First-principles data

According to r2SCAN, VRu2Zn [Fm-3m] (at 10 GPa) has a mean atomic volume of 13 A^3/atom. At the HSE06 level, EuSc2O4I [P4/mmm] shows a mean atomic volume of 16 A^3/atom.